First-principles data

| formula | space group | system | measured | theory | remark | result |
|---|---|---|---|---|---|---|
| RuIrCu | P4/nmm, #129 | - | - | hybrid DFT (HSE06) | - | density of states within about 0.2 eV of the Fermi energy 0.547 states/eV per atom |
| ordered Mg0.375Cd0.625Se | Pm, #6 | V(Se) (q = 0) center (site 4 of 6), 32-atom supercell, referenced to the pure elements | - | DFT (r2SCAN) | - | E_f 3.47 eV |
| TiMo3S5Se3 | P3m1 | - | - | MS-B86bl | - | density of states within about 0.4 eV of the Fermi energy 0.129 states/eV per atom |
| HfGe3O8 | C2/m, #12 | H(i) (q = 0) center, calculated in a cell of 36 atoms | - | DFT (PBEsol) | - | calculated widest band gap in the vicinity of the Fermi level 2.113 eV; calculated occupied-unoccupied gap 0.000 eV |
| Zr3NbN3 (001) surface | Cmcm, #63 | 11.5 Å thick layer | - | DFT (r2SCAN) | - | density of states within about 0.2 eV of the Fermi energy 0.525 states/eV per atom |
| ordered InP0.125As0.875 | Pm, #6 | - | - | PBEsol+D3 | - | calculated occupied-unoccupied gap 0.000 eV |
| BaMg2N2O8 | P-3, #147 | - | - | rSCAN | - | average volume per atom 13.3 Å³ per atom |
| D019 Fe3Sn | P63/mmc, #194 | - | ordered moment = 2.27 μB (D0_19, for Fe, 77 K) | HSEsol | - | density of states within about 0.4 eV of the Fermi energy 0.353 states/eV per atom; DOS spin polarization near E_F -32.36 %; largest single-site spin moment (m_max) 3.012 μ_B |
| RuRh3 | P63/mmc, #194 | - | - | GAM | doubtful: it includes the strain energy of another functional's geometry | heat of formation 0.05 eV atom⁻¹ |
| ordered TiI2.5Br0.5 | Amm2, #38 | - | - | optB88-vdW | - | average volume per atom 34.5 Å³ per atom |
| K4InBr5 | I4/m, #87 | S(Br) center (next to 2 In and 4 K), 1 of 20 replaced | - | r2SCAN+D4 | - | calculated widest band gap in the vicinity of the Fermi level 2.240 eV; calculated occupied-unoccupied gap 0.419 eV |
| TlInF3 (100) surface | I4/mmm, #139 | 4.3 Å thick layer | - | hybrid DFT (HSE06) | - | calculated band-gap energy 4.54 eV |